[HSE06] W2Fe3Si (P6_3/mmc), (10-10) facet, 12.2 Å slab: net magnetization = 1.35 μB per atom
[PBEsol] KFeCl3 (C2/m): net magnetization = 0.80 μB per atom